1. Ga3 In1 S1 Te3 (space group P3m1): PBE0 computed max. energy gap near EF 1.517 eV, computed E_LUMO − E_HOMO 1.517 eV